DFT results

PET-MAD-S 1.6 (machine-learned potential) gives MgIn₂Te₄ (magnesium indium telluride) (No. 111) a formation energy of -0.65 eV per atom.

HSE predicts that Nb₂GaC (niobium gallium carbide) (No. 160) (remark: doubtful: it includes the strain energy of another functional's geometry) has a formation energy of -0.68 eV per atom.

r²SCAN predicts that intermetallic Ir₆Cd₃Al₂Ga (No. 65) has a formation energy of -0.35 eV per atom.

r2SCAN+D3(BJ) predicts that Sr₂Ca₄Te₃Se₃ (No. 12) (remark: doubtful: it includes the strain energy of another functional's geometry) has a formation energy of -2.14 eV per atom.

GGA-PBEsol predicts that ScInN₂ (scandium indium nitride) (No. 115) has a formation energy of -0.88 eV per atom.

PET-OMat-S (machine-learned potential) predicts that MgHg₂ZnTe₂S₂ (No. 42) has a formation energy of -0.47 eV per atom.

HSE gives intermetallic Hf₄PdCu (No. 123) a formation energy of -0.35 eV per atom.

HSE gives HfZr2Pt3Ni3Zn3 (Imm2) a formation energy of -0.71 eV per atom.

N12 gives Sc2InAlN4 (P2/m) a formation energy of -0.93 eV per atom.

WC gives BeAg2SnTe4 (I-42m) (remark: doubtful: it includes the strain energy of another functional's geometry) a formation energy of -0.11 eV per atom.

GGA-PBEsol gives Pd₆InSb (palladium indium antimonide) (No. 187) a formation energy of -0.44 eV per atom.

PET-OMat-S (machine-learned potential) gives GaAlSTeSe (P1) a formation energy of -0.64 eV per atom.